crystal & space group & system & functional & remark & result \\
\hline
TiF2Cl2 & Cmmm & +0.5% biaxial strain in the (010) plane & rev-vdW-DF2 & doubtful & directional harmonic mean hole mass ⟨1/mh*⟩⁻¹ 1.508 mₑ \\
monoclinic Mg2SnGeN4 & Pc & +0.75% biaxial strain in the (100) plane & mBJ & - & directional harmonic mean hole mass ⟨1/mh*⟩⁻¹ 0.802 mₑ \\
orthorhombic LaPb2TaO6 & Pmm2 & - & PBE & doubtful & directional harmonic mean hole mass ⟨1/mh*⟩⁻¹ 0.966 mₑ \\
cubic KNaSbNbO6 & F-43m & -1.5% biaxial strain in the (110) plane & PBE & doubtful & directional harmonic mean hole mass ⟨1/mh*⟩⁻¹ 1.438 mₑ \\
trigonal Al2AsSb & P3m1 & - & WC & - & directional harmonic mean hole mass ⟨1/mh*⟩⁻¹ 0.217 mₑ; Hill shear modulus 32.03 GPa; E_Hill 81.62 GPa; elastic tensor component C11 106.9 GPa; elastic tensor component C12 40.83 GPa \\
Tl2Ga2SeTe3 & Fmm2 & - & PBE & - & directional harmonic mean hole mass ⟨1/mh*⟩⁻¹ 0.522 mₑ \\
In5Al2PAs6 & Imm2 & -1.5% biaxial strain in the (001) plane & PBE & - & directional harmonic mean hole mass ⟨1/mh*⟩⁻¹ 0.073 mₑ \\
monoclinic ScInO3 & Cc & - & LDA & doubtful & directional harmonic mean hole mass ⟨1/mh*⟩⁻¹ 2.421 mₑ \\